Calculated properties

Calculations on Lu-doped polar orthorhombic Hf0.5Zr0.5O2 (Pca2₁) with Lu on 6.25% of cation sites and charge-compensating vacancies on 1.56% of O sites ((001) film at 0% biaxial strain, one quasi-random Hf15Zr15Lu2O63 cell, uniform polarization reversal with oxygen crossing the cation planes, through Pbcm) with r2SCAN (remark: not checked against measurements) yield a switching barrier E_b of 165.7 meV per formula unit, a total energy change on polarization reversal with the dopant configuration frozen of 3.1 meV per formula unit and a spontaneous polarization P_s (half the switched charge along c) of 67.7 μC/cm².

Calculations on Hf(HCl)Cp(NH) adsorbed on Hf/N-terminated HfN(100) with rev-vdW-DF2 (remark: some starts fell apart, so it may be short-lived) yield a Hf–Cl bond length in the adsorbate of 2.59 Å, a Cl–H bond length in the adsorbate of 1.41 Å and a Hf–N bond length in the adsorbate of 2.03 Å.

Calculations on H2F3⁻-mediated aqueous-phase cleavage of the Si-O bond at Si(OH)2-O in the ring Si(OH)2O(SiH2O)3, standing for SiO2 (3 further explicit waters, etchant at 1 mol/L, associative path) with LC-ωPBE-D3(BJ)/SMD//B3LYP-D4 (remark: this method missed its lab check; the change with temperature is unreliable) yield a log10 k (Eyring, per bond, k in s⁻¹, 80 °C, 1 M etchant) of 4.0.

With rev-vdW-DF2 on r²SCAN+rVV10 geometries, we obtain for the reaction Si-O + HBr → Si-Br + H-O of one molecule with one Si-O bond in amorphous Si40O40N18C10H14 cell representing SiOCN with 11 at.% H (at one 1.63 Å bond picked for a low transition state, with the attacked Si bonded to 4 O, and the leaving O to 2 Si at an angle of 156° to the bond) (remark: the same calculation in r2SCAN+rVV10 missed its lab check on reaction energies; the glass is a bond-switching model) a product-state energy with the free molecule plus empty glass as the zero of energy (negative = more stable) of 0.08 eV.

With optB88-vdW//rev-vdW-DF2, we obtain for the elementary step Al(CH3)I* → Al(CH3)* + I* on the Al/Cu-terminated θ-CuAl2(101) surface (remark: the same calculation in rev-vdW-DF2 missed its lab check) an E_a from the adsorbed reactant of 0.23 eV.

Calculations on N-doped tetragonal (P42/nmc) Hf0.5Zr0.5O2 with N on 3.12% of anion sites and charge-compensating O vacancies on 1.56% of O sites (clamped to the polar phase's (001) plane at 0% biaxial strain, in its own lowest orientation, one quasi-random Hf16Zr16O61N2 cell) with PBEsol (remark: not checked against measurements) yield a longest edge of the pseudocubic cell of 5.239 Å.

Calculations on gaseous GeCl3(OCH2CF3) (name: trichloro(2,2,2-trifluoroethoxy)germane) with binary-encounter-Bethe (BEB) theory on G0W0 levels//ωB97X-D3(BJ) (remark: not checked against measurements) yield a total electron-impact ionization cross section Q_ion(12 eV) of 0.00399 Å², a total electron-impact ionization cross section Q_ion(15 eV) of 1.48 Å², a total electron-impact ionization cross section Q_ion(20 eV) of 5.51 Å², a total electron-impact ionization cross section Q_ion(30 eV) of 12.2 Å², a total electron-impact ionization cross section Q_ion(50 eV) of 18.6 Å² and a total electron-impact ionization cross section Q_ion(70 eV) of 20.4 Å².

Calculations on the carbon-carbon pair (C_{Ge}–C_{Ge}) in Ge (net spin 0 μB at charge -2 and 1 μB at charge -3, in a metastable form at charge -2) with HISS (remark: a lower electronic state was found; the pair isn't bound at some charges; such values missed their lab check) yield a relaxation energy in charge state -2, from the equilibrium geometry of charge state -3 of 0.17 eV, a dimensionless Huang–Rhys coupling constant S for the defect relaxing in charge state -2 from its charge -3 geometry of 9.0, a ħω_eff, charge state q = -2, along the -2/-3 configuration coordinate of 19 meV, a relaxation energy in charge state -3, from the equilibrium geometry of charge state -2 of 0.19 eV, a dimensionless Huang–Rhys coupling constant S for the defect relaxing in charge state -3 from its charge -2 geometry of 9.3 and a ħω_eff, charge state q = -3, along the -2/-3 configuration coordinate of 20 meV.

Calculations on the band of the rock of CH3 bonded to N (mixed with the antisymmetric N-C stretch of CH3 bonded to N; the 3rd highest in wavenumber of 4 such; one mode per cell) at the reacting site after the step Ta(NMe2)5 → Ta(NMe2)4* + NMe2* on clean Ru(0001) (1.0 nm² cell) with PBEsol (remark: not checked against measurements; another conformer than in r2SCAN+rVV10; the product may have lower forms) yield an IR intensity per cell from the dynamic dipole normal to the surface of 0.0 km/mol.

Calculations on a P atom (bonded to 3 H, and to Hf of the surface) of intact adsorbed PH3 on a-HfO2 (6.7 F/nm²) (coverage 0.84 per nm²) with r²SCAN ΔSCF on r²SCAN+rVV10 geometries (remark: not checked against measurements; one small patch, and a learned potential made the glass; the surface is metastable, as it has a lower form; a bond of the surface opens) yield a ΔBE(P 2p3/2) vs. gas-phase PH3 (reference P bonded to 3 H) of 0.24 eV, a P 2p3/2 BE shift, initial-state part (reference: P bonded to 3 H in gas-phase PH3) of 1.59 eV and a core-hole screening part of the P 2p3/2 CLS relative to P coordinated to 3 H in an isolated PH3 molecule of -1.35 eV.

With r2SCAN, we obtain for the boron-scandium pair (B_{Ga}–Sc_{Ga}) in GaN (charge +1, Cs symmetry, local vibrational mode: the 7th highest of 8, in a phonon gap) (remark: its lab check passed, but had no case like this) an ω_harm of 426 cm⁻¹, a harmonic vibrational frequency with the defect's ¹¹B replaced by ¹⁰B of 430 cm⁻¹ and a harmonic LVM frequency for ¹⁵N instead of ¹⁴N at one nitrogen located 1.49 Å from the defect boron of 421 cm⁻¹.

With r²SCAN-D4 on a saddle from the learned potential OrbMol-v2, we obtain for the gas-phase oxidative-addition pathway from CoCl2 + N2H4 to Co(NH2)2Cl2 (remark: not checked against measurements; DFT didn't confirm this saddle) a transition-state electronic energy relative to the separated reactants (quartet path, step 2 of 2) of -7.0 kJ/mol and a transition-state electronic energy relative to the separated reactants (sextet path) of 290.4 kJ/mol.

Calculations on an In atom (with a share of the trapped electrons; neighbours O at 2.09, 2.15 and 2.32 Å; nearest metal In at 2.85 Å; 3.81 Å from the defect) at interstitial H (charge -1; as a hydroxyl; nearest metals In at 2.5 Å, In at 2.5 Å, In at 2.6 Å, In at 2.8 Å and In at 3.2 Å) in amorphous In-Ga oxide (In:Ga = 3:1) with LAK ΔSCF on r²SCAN geometries (remark: not checked against measurements; a learned potential made the glass; metals trap two of the electrons, and in HSE06 such forms are almost never as stable as charge +1; includes a lasting rearrangement of the glass; without the cell's charged background, about 0.2 eV higher per unit of positive charge) yield an In 3d core-level binding energy shift relative to the In average in the defect-free film of -0.12 eV.

With ωB97M-V//ωB97X-D3(BJ), we obtain for the product-side complex in the gas-phase protolytic ligand exchange Ta(CH3O)5 + HI → Ta(CH3O)4I + CH3OH (singlet) (remark: not checked against measurements) an enthalpy at 298 K with respect to the infinitely separated reactants of -95.0 kJ mol⁻¹.

With HSE06, we obtain for a complex of vanadium incorporated on the silicon sublattice and a carbon vacancy in 4H-CSi (No. 186) (on the hexagonal site of C and the quasi-cubic site of Si, net spin 0 μB at charge -1 and 1 μB at charge -2, in a metastable form at charge -1) (remark: may be a broken-symmetry spin state; a lower electronic state was found; such barriers missed their lab check, and real ones can be far lower) a ΔE_b for electron capture, q = -1 (classical, from potential energy curves along the configuration coordinate) of 0.15 eV, a Marcus electron-capture barrier, q = -1 of 0.15 eV and a Marcus hole-capture barrier, q = -2 of 1.91 eV.

Calculations on an In atom (with a share of the trapped electrons; neighbours O at 2.09, 2.19, 2.23 and 2.26 Å; nearest metal Zn at 2.94 Å; 1.9 Å from the defect) at an O vacancy (charge 0; the missing O was bonded to 1 In and 2 Zn; nearest metals Zn at 1.6 Å, Zn at 1.6 Å, In at 1.9 Å, Zn at 3.3 Å and Zn at 3.4 Å) in non-crystalline In-Zn oxide of metal composition In:Zn = 1:2 with HSE06 on r²SCAN geometries (remark: such values missed their lab check, which had only other elements; a learned potential made the glass) yield a ¹¹⁵In NQCC (C_Q) of 348 MHz and a quadrupole asymmetry parameter η of 0.19.